{"compound": "SrCa2BN3", "space_group": "No. 123", "method": "r2SCAN", "cell volume per atom [A^3/atom]": 15.8}
{"compound": "Y3Cu2CmO8", "space_group": "No. 99", "method": "r2SCAN+U", "cell volume per atom [A^3/atom]": 12.6}
{"compound": "ScMgNi", "space_group": "No. 107", "method": "r2SCAN", "cell volume per atom [A^3/atom]": 17.9}
{"compound": "BaNi2F8", "space_group": "No. 5", "method": "r2SCAN+U", "cell volume per atom [A^3/atom]": 13.8}
{"compound": "La2IrSi", "space_group": "P21/m", "method": "r2SCAN", "cell volume per atom [A^3/atom]": 25.4}
{"compound": "CaY2Te4", "space_group": "No. 63", "method": "r2SCAN+rVV10", "cell volume per atom [A^3/atom]": 33.0}
{"compound": "Sr2AgGa3Al4", "space_group": "No. 115", "method": "r2SCAN", "cell volume per atom [A^3/atom]": 21.2}
{"compound": "Tl2AuSn3S8", "space_group": "R3m", "method": "r2SCAN+rVV10", "cell volume per atom [A^3/atom]": 27.6}
{"compound": "MgPtTaO6", "space_group": "No. 102", "method": "r2SCAN", "cell volume per atom [A^3/atom]": 11.2}
{"compound": "Ca4Al6PoO12", "space_group": "I-43m", "method": "r2SCAN", "cell volume per atom [A^3/atom]": 16.9}
{"compound": "RbAgBrF", "space_group": "No. 187", "method": "r2SCAN+rVV10", "cell volume per atom [A^3/atom]": 23.5}
{"compound": "Nb2MnB2", "space_group": "P4/mbm", "method": "r2SCAN", "cell volume per atom [A^3/atom]": 11.5}
{"compound": "RbTl2UI6", "space_group": "R3", "method": "r2SCAN+U", "cell volume per atom [A^3/atom]": 50.6}
{"compound": "BaCa2Zn4", "space_group": "No. 71", "method": "r2SCAN", "cell volume per atom [A^3/atom]": 27.3}
{"compound": "Cs2TlCa2F7", "space_group": "No. 139", "method": "r2SCAN", "cell volume per atom [A^3/atom]": 19.8}
{"compound": "InGa2", "space_group": "No. 65", "method": "r2SCAN", "cell volume per atom [A^3/atom]": 20.9}
{"compound": "YNiZnSi2", "space_group": "I-4m2", "method": "r2SCAN", "cell volume per atom [A^3/atom]": 15.7}
{"compound": "Y5Rh15B4", "space_group": "No. 123", "method": "r2SCAN", "cell volume per atom [A^3/atom]": 14.8}
{"compound": "RbNaCeS3", "space_group": "No. 11", "method": "r2SCAN+rVV10", "cell volume per atom [A^3/atom]": 26.9}
{"compound": "YFe5Al", "space_group": "No. 62", "method": "r2SCAN", "cell volume per atom [A^3/atom]": 14.7}
{"compound": "Au3Ga2Al", "space_group": "No. 59", "method": "r2SCAN", "cell volume per atom [A^3/atom]": 17.4}
{"compound": "Ta2NiZn3", "space_group": "No. 194", "method": "r2SCAN", "cell volume per atom [A^3/atom]": 14.1}
{"compound": "CsCaCrF6", "space_group": "No. 74", "method": "r2SCAN+U", "cell volume per atom [A^3/atom]": 17.3}
{"compound": "Au6ZnGe2", "space_group": "C2/m", "method": "r2SCAN", "cell volume per atom [A^3/atom]": 18.1}